Compound	Space group	System	Method	Remark	Result
isolated neutral B–Cr diatomic system	-	lowest-energy state found, with respect to the isolated atoms	scalar-relativistic LDA	not checked against measurements	E_int at R = 0.8 Å 49.72 eV; E_int at R = 0.9 Å 27.39 eV; E_int at R = 1 Å 15.03 eV; E_int at R = 1.1 Å 8.064 eV; E_int at R = 1.2 Å 3.862 eV; E_int at R = 1.3 Å 1.182 eV
O vacancy with added 2 F near the interface of HfO2/SiO2 on Si0.75Ge0.25(001) strained to Si	-	in amorphous SiO2 on top of Si0.75Ge0.25(001), 0.1 Å away from their boundary, interface 1	HSE06	one site in one model; one charge is only metastable; this method missed its lab check	(+2/0) charge transition level above the VBM of Si0.75Ge0.25 -0.85 eV; (+1/0) charge transition level above the VBM of Si0.75Ge0.25 -1.79 eV
wurtzite AlN	P6_3mc	vacancy–hydrogen complex (V_Al–H_i), charge +1, spin 3/2, about Cs symmetry, nucleus: Al with 4 N at 1.87 to 1.89 Å, 1.89 Å from the atom with the most spin, mean of 2 alike	r²SCAN on HSE06 geometries	a state with opposed spins is lower; the ground state is unsure; the isotropic part lacks core polarization	a_iso(²⁷Al) -9.73 MHz; ²⁷Al dipolar hyperfine coupling b (A∥ = a_iso + 2b) 0.22 MHz
nitrided SiO2/Si(001)	-	N dangling bond (backed by two Si) (charge -1; 1.8 Å into the amorphous SiO2 from the interface; nearest its centre are N at 0.0 Å, Si at 1.6 Å and Si at 1.6 Å) in a stack	PBEsol on HSE06 geometries	atoms' shifts narrowly missed their lab check; one small model of the interface	initial-state O 1s BE with the defect minus that without it, for one atom 2.9 Å from the defect center -0.56 eV; initial-state Si 2p BE with the defect minus that without it, for one atom 3.2 Å from the defect center -0.59 eV; initial-state O 1s BE with the defect minus that without it, for one atom 3.2 Å from the defect center -0.65 eV; initial-state Si 2p BE with the defect minus that without it, for one atom 3.5 Å from the defect center -0.50 eV; defect-induced ΔEB(O 1s) (initial state, averaged over 2 atoms 3.6 Å from the defect center) -0.57 eV; initial-state Si 2p BE with the defect minus that without it, for one atom 3.6 Å from the defect center -0.65 eV
amorphous In-Zn oxide (In:Zn = 1:3)	-	O atom (bonded to 1 In and 3 Zn; 3.41 Å from the defect) at interstitial H (charge -1; as a hydroxyl; nearest metals Zn at 2.2 Å, Zn at 2.4 Å, Zn at 2.4 Å, Zn at 2.4 Å and Zn at 2.4 Å)	r2SCAN	such values missed their lab check; a learned potential made the glass; it may ionize in a larger cell; metals trap two of the electrons, and in HSE06 such forms are almost never as stable as charge +1	¹⁷O quadrupolar coupling constant C_Q 2.31 MHz; ηQ 0.35
ceria (CeO2)	-	aluminum atom occupying a cerium lattice site (AlCe)	DD-RSH-CAM	-	nearest-neighbour Al–O distance, charge state -1 1.79 angstrom; Al displacement from the ideal lattice site, charge state -1 0.85 angstrom
amorphous SiO2 with 4.1 OH per nm²	-	Al atom (bonded to 3 Cl, and to O of the surface) of intact adsorbed AlCl3, coverage 0.69 per nm²	r²SCAN ΔSCF on r²SCAN+rVV10 geometries	its lab check passed, but had no case like this; one small patch, and a learned potential made the glass; the surface is metastable, as it has a lower form; its calibration, in a metal, may not carry over	Al 2p3/2 core ionization energy (relative to the vacuum level of the surface with no adsorbate, calibrated using one experimental peak) 81.13 eV
nonpolar o-phase (Pbcn) Hf0.5Zr0.5O2 (011) film with 8 layers of metal ions and vacuum on both sides	-	indices defined for lattice constants 4.9, 5.7, 5.2 Å, hafnium and zirconium occupying alternate planes, nothing adsorbed	r²SCAN+rVV10	not checked against measurements	effective co-ordination number of cation layer 7, counting inwards from the face whose vacuum level is higher 5.6; effective co-ordination number of cation layer 8, counting inwards from the face whose vacuum level is higher 4.5
the gas-phase protolysis SiHCl3 + N2H4 → SiHCl2NHNH2 + HCl	-	-	r²SCAN-D4//ωB97X-D3(BJ)	the same calculation in ωB97M-V missed its lab check on activation energies	H(TS) − H(separated reactants) at 298 K on the singlet (S = 0) surface 25.0 kJ mol⁻¹
gaseous B(CH2Ph)Cl2⁺	-	doublet, cation of: (benzyl)dichloroborane	ωB97X-D3(BJ)	-	Hirshfeld spin population per Cl atom 0.01
TiSi2	Cmcm	randomly placed Ti vacancies, 36% of Ti sites, equivalent to 12.1 per 100 total lattice sites	PBEsol	a cell changed shape, which a film might not allow	g(EF), electronic density of states per atom at the Fermi level 0.39 states/(eV atom)
monoclinic HfO2	P21/c	interstitial B, net spin 1 μB at charge +2 and 0 μB at charge +1, in a metastable form at charge +1	r2SCAN	one charge is never the lowest (negative U); such energies were too low in their lab check	Eem for electron capture at q = +2 (vertical, if radiative) 0.35 eV; vertical excitation energy from the defect level to the CBM, initial charge state +1 3.12 eV
Ir(111) surface carrying 15.7 adsorbed nitrogen atoms per nm², with no termination before adsorption	-	reaction 1/2 N2(g) → N(surface), 0.76 nm^2 surface supercell	r²SCAN+rVV10	this method missed its lab check; a rebuilt layer, which a real surface needn't reach	mean energy of reaction for building up this coverage from zero 0.66 eV; avg. reaction energy, initial coverage 11.8 nm⁻², final coverage as stated 1.24 eV
an O vacancy in amorphous In-Ga oxide (In:Ga = 2:1)	-	180-atom sample no. 2	DD-PBE0 + transition-state theory with r²SCAN prefactors	a learned potential made the glass; not checked against measurements; the highest saddle's energy is only estimated	Ea from an Arrhenius fit of the defect diffusivity over 100–400 °C, charge state +2 1.28 eV; log10 of the diffusion pre-exponential factor D0 in cm²/s, charge state +2, 100 to 400 °C -1.1
bare tungsten(110)	-	MoCl5 adsorbed on a full inhibitor layer of acetic acid (bound by AcOH → C2H3O2* + ½ H2; 7.4 per nm²), simulation cell cross-section 1.48 nm²	transition-state theory on optB88-vdW//r²SCAN+rVV10	not checked against measurements; each molecule is taken to wait as the bound ion; the adsorbed precursor is ionized, so this holds only at about one per cell; with estimated vibrations	Arrhenius activation energy Ea,des for desorption of the intact molecule, T = 400 °C 1.53 eV; common logarithm of k_des in s⁻¹ for the molecularly adsorbed species leaving intact at 250 °C 2.0; common logarithm of k_des in s⁻¹ for the molecularly adsorbed species leaving intact at 400 °C 5.4; common logarithm of k_des in s⁻¹ for the molecularly adsorbed species leaving intact at 550 °C 7.4
bare ruthenium(0001)	-	reaction TiCl4 → TiCl3* + Cl* at a full inhibitor layer of acetic acid (bound by AcOH → C2H3O2* + ½ H2; 7.6 per nm²), less one molecule per cell,, in-plane cell area 1.57 nm², pressure of the gas 10 Pa	transition-state theory on rev-vdW-DF2//r²SCAN+rVV10	not checked against measurements; from a constrained structure, not a true saddle; includes a rearrangement of the surface; the product can fall back, so it assumes a further step that takes 1 s; the top may be a constrained point on the way into the layer; with estimated vibrations	log10 of the site-normalised net rate (s⁻¹) at 150 °C, parallel reactions not considered -7.3; log10 of the site-normalised net rate (s⁻¹) at 250 °C, parallel reactions not considered -8.3; log10 of the site-normalised net rate (s⁻¹) at 350 °C, parallel reactions not considered -9.0
Nb2Se	C2/m	r2SCAN-relaxed structure, b < c < a	r²SCAN + Boltzmann transport with a constant mean free path	not checked against measurements	three-axis average of the transverse orbital MR at a field-mean free path product of 100 T nm 3.8 %; three-axis average of the transverse orbital MR at a field-mean free path product of 1000 T nm 93 %; orbital contribution to the longitudinal magnetoresistance at Bλ = 100 T nm, averaged over x, y and z 1.8 %; orbital contribution to the longitudinal magnetoresistance at Bλ = 1000 T nm, averaged over x, y and z 42 %
beta-Si3N4	P6_3/m	nitrogen vacancy (VN), charge 0, spin 1/2, on the N site with 3 Si at a mean 1.73 Å, about Cs symmetry, nucleus: Si with 3 N at 1.76 to 1.80 Å, 3.02 Å from the atom with the most spin	PBEsol on HSE06 geometries	the isotropic part lacks core polarization	isotropic hyperfine constant a(²⁹Si) -169 MHz; anisotropic ²⁹Si hyperfine constant b (A∥ = a + 2b) -10.3 MHz
non-defect Si-O bond near the interface of a-SiO2 covered by a-HfO2	-	1.3 Å into the amorphous SiO2 from interface 1, total charge 0, reaction: Si-O + H2O → Si-OH + H-O	HSE06	one path at one site in one model; not checked against measurements	initial-state energy relative to the isolated neutral site and gas-phase H2O -0.30 eV; transition-state energy relative to the isolated neutral site and gas-phase H2O 3.51 eV; EFS − E(site⁰) − E(H2O, gas) 2.52 eV
LuB2C2	P4/mbm	geometry optimized at the r²SCAN level	HSE06 + Boltzmann transport with a constant relaxation time	the same calculation in r2SCAN missed its lab check on Hall coefficients for a constant mean free path	295 K ordinary Hall coeff. (low field, B along a, − for electrons, + for holes) -2.29 ×10⁻¹⁰ m³/C; weak-field ordinary Hall constant at 295 K for a c-axis field (positive if hole-like) -2.84 ×10⁻¹⁰ m³/C; direction-averaged ordinary low-field Hall coefficient RH at 295 K (negative for electrons) -2.47 ×10⁻¹⁰ m³/C
Zn-doped tetragonal (P42/nmc) ZrO2 with Zn on 3.12% of cation sites and compensating vacancies on 1.56% of O sites	-	polar-phase (001) in-plane lattice, ε∥ = 0%, this phase in its lowest-energy epitaxial orientation, single quasirandom Zr31ZnO63 supercell	HSE06 on r²SCAN+rVV10 geometries	not checked against measurements	calculated band gap Eg (counting any defect levels) 5.54 eV
Cu⁻ + S channel of DEA to gaseous CuS	-	-	r²SCAN-D4//ωB97X-D3(BJ)	not checked against measurements	Eth (thermochemical, 0 K) 1.94 eV
adsorbed MoCl2 + adsorbed H → adsorbed MoCl + adsorbed HCl on Si-terminated Mo3Si(110)	-	-	rev-vdW-DF2	this method missed its lab check	energy barrier measured from the isolated adsorbed reactants 1.12 eV
isolated neutral Ne–Ru diatomic system	-	lowest state found, classical two-body scattering using the repulsive portion of V(R), COM collision energy	scalar-relativistic MP2	not checked against measurements	diffusion cross section at 100 eV 3.12 Å²; diffusion cross section at 300 eV 1.80 Å²; diffusion cross section at 1000 eV 0.914 Å²; diffusion cross section at 3000 eV 0.429 Å²
amorphous oxide with a metal composition of In:Ga:Zn = 1:1:4	-	O atom (bonded to 2 In, 1 Ga and 1 Zn; 3.74 Å from the defect) at interstitial H (charge -1; as a hydroxyl; nearest metals Ga at 2.5 Å, Zn at 2.6 Å, Zn at 2.6 Å, In at 2.6 Å and Zn at 2.7 Å)	r2SCAN	not checked against measurements; a learned potential made the glass; it may ionize in a larger cell; metals trap two of the electrons, and in HSE06 such forms are almost never as stable as charge +1; without the cell's charged background, about 0.2 eV higher per unit of positive charge; with the core hole its sign may differ	initial-state O 1s core-level binding energy shift relative to the O average in the defect-free film -0.20 eV; initial-state O 1s core-level shift (CLS) from the same atom's binding energy in the pristine structure 0.08 eV
gaseous SeOF3	-	name: trifluorooxoselenium	ωB97X-D3(BJ)	-	Hirshfeld charge on Se 0.72 e; Hirshfeld charge on O -0.28 e; minimum Hirshfeld charge on a single F atom -0.16 e; highest q_Hirshfeld among the F atoms -0.12 e; Hirshfeld spin on Se 0.34; Hirshfeld spin on O 0.17
La substituting for Hf at a (011)-oriented head-to-tail 90° domain wall in ferroelectric orthorhombic HfO2 (Pca21)	-	b↔c twin, operation (a,c,b), charge state -1, defect at (0, 0, 0) in the nonpolar parent cell, one defect per 74 Å² of domain wall	LDA on r²SCAN+rVV10 geometries	not checked against measurements; the periodic cell distorts the wall's potential step; uncorrected for its images' field, which can attract the wall	absolute domain-to-domain energy difference of the defect 0.001 eV
diamond cubic Si	Fd-3m	Ge on Si's site next to interstitial Si, charge -1, spin 1/2, about Cs symmetry, nucleus: Si with 3 Si at 2.29 to 2.47 Å and 1 Ge at 2.50 Å, part of the defect, 2.5 Å from the atom with the most spin	DD-PBE0 on HSE06 geometries	probably depends on the cell's size; sensitive to the k-mesh	Voronoi spin population of the atom 0.107 electrons
AlCo	Pm-3m	free-standing 0.45 nm diameter [100] nanowire, 4 atoms per unit cell, composition Al2Co2	RPBE on rescaled PBEsol geometries	-	largest local magnetic moment on any atom 0.72 μ_B; lowest site magnetic moment (largest moment taken as positive) -0.04 μ_B; net magnetic moment per 4-atom cell (sum of atomic moments) 1.36 μ_B
a single Cu adatom on Rh(111)	-	-	transition-state theory on PBEsol	the same calculation in r2SCAN+rVV10 missed its lab check on barriers; only a scale, as the barrier is under 3 kT	surface-diffusion hop rate per path, lowest-barrier direction, 250 °C 1.4e+11 s⁻¹; surface-diffusion hop rate per path, lowest-barrier direction, 400 °C 2.5e+11 s⁻¹
Al(hfac)Cl adsorbed on Al-terminated θ-CuAl2(001)	-	hfac: hexafluoroacetylacetonate	rev-vdW-DF2	-	d_min(Al_ads-Al_surf) 2.63 angstrom; shortest interfacial O–Al bond, adsorbate O to surface Al 1.90 angstrom; shortest interfacial C–Al bond, adsorbate C to surface Al 2.23 angstrom; d(Al–Cl) in the adsorbate 2.11 angstrom; d_max(Al-O) within the adsorbate 1.87 angstrom; d_max(O-C) within the adsorbate 1.47 angstrom
β phase of the clean GaAs(001)-c(4×4) surface	-	reaction Ga(CH3)3(g) → Ga(CH3)2* + CH3* (dissociative adsorption) at the two atoms of one dimer (bare As and bare As), dimer in the middle position of its block, in-plane cell area 1.28 nm²	RPBE//r²SCAN+rVV10	r2SCAN+rVV10 missed its lab check on barriers	activation barrier from the adsorbed state 1.59 eV; transition-state energy relative to the separated reactants 1.80 eV; Ea,rev 1.67 eV; max(Ej − Ei) over all states i and later states j of the reaction path 1.80 eV